Simulation summary

Compound & Case & Method & Remark & Shortest bond from adsorbate O to surface Ir [Å] & Longest O-H bond length within the adsorbate [Å] & O-O bond length within the adsorbate [Å] \\
\hline
H₂O₂* on Cl-precovered Ir(111), 7.8 Cl nm⁻² & cell cross-section 1.03 nm^2 & rev-vdW-DF2 & the layer rearranges into a higher form than its reference, and a lower one may exist; the search may have missed a lower arrangement of the layer & 2.15 & 1.02 & 1.46 \\